DFT results

At the r²SCAN level, PdLi4GeO6 [C2, #5] shows a me* of 3.80 m_0.
At the r²SCAN level, CaNbGe [P4/nmm] shows an electric field gradient Vzz at Ca of -1.34 ×10²¹ V/m², a η of the EFG at Ca of 0.00, a magnitude of the Ca quadrupole coupling constant of 1.32 MHz, a highest NQR transition frequency for Ca of 0.284 MHz, an electric field gradient Vzz at Nb of 1.07 ×10²¹ V/m² and a η of the EFG at Nb of 0.00.